Calculations on an ordered monolayer of the carboxylic acid C11H5F17O2 (R-COOH → RCOO* + ½ H2, R = 1H,1H,2H,2H-perfluorodecyl) on bare Al(111) (2.9 molecules per nm², 1 per cell) with BEEF-vdW on rev-vdW-DF2 geometries (remark: not checked against measurements) yield a surface work function prior to functionalisation of 4.26 eV.